amorphous InGaZnO4, Zn atom (bonded to 4 O; 1.94 Å from the defect) at an O vacancy (charge +2; the missing O was bonded to 2 Ga and 1 Zn; nearest metals Ga at 1.6 Å, Zn at 1.9 Å, Zn at 2.5 Å, Ga at 2.8 Å and Zn at 3.1 Å)
functional: r2SCAN
remark: not checked against measurements; a learned potential made the glass; includes a lasting rearrangement of the glass; without the cell's charged background, about 0.2 eV higher per unit of positive charge; with the core hole its sign may differ
Zn 1s XPS binding energy shift (initial-state approximation) referenced to the mean of all Zn sites in the defect-free film: 0.67 eV
initial-state ΔBE(Zn 1s) vs. the same atom without the defect: 0.46 eV